HSE06+SOC gives the boron impurity occupying silicon site 1 in plane 5, surrounded by 4 Si, at an amorphous Ti0.50Si0.50 contact on silicon (sample 3) a ΔE_seg (bulk reference) of -0.97 eV and a ΔΦBn of 1.03 eV. r²SCAN (VASP, relaxed) predicts that antimony replacing silicon at site 12, surrounded by 5 Ti, 1 Ge and 1 Si, in an amorphous Ti0.33(Si,Ge)0.67 film contacting Si0.5Ge0.5 (sample 1) has a ΔE_seg (bulk reference) of -1.23 eV, a ΔΦBn of -0.00971 eV and a ΔV (doped − undoped) of 5.92 Å3. HSE06 (our DFT code, unrelaxed) predicts that phosphorus replacing silicon at site 1 (surrounded by 1 Ge and 3 Si) in atomic layer 5 of sample 4 of an amorphous Ti0.33(Si,Ge)0.67 contact on Si0.5Ge0.5 has a ΔE_seg (bulk reference) of -0.0805 eV and a ΔΦBn of -0.921 eV.